Computed values

r2SCAN+rVV10 predicts that trigonal Cs₂CmBr₆ (P3̄m1) has a calculated whole band gap of the insulating spin of 3.38 eV.
r2SCAN+U+rVV10 gives trigonal Cr₂CaK₃Cl₉ (P3̄m1) a calculated whole band gap of the insulating spin of 5.59 eV.
r2SCAN+U predicts that orthorhombic AmPuO₃ (Pnma) has a calculated whole band gap of the insulating spin of 5.05 eV.
r²SCAN gives monoclinic PaCaBa₂O₆ (P2₁/c) a calculated whole band gap of the insulating spin of 4.06 eV.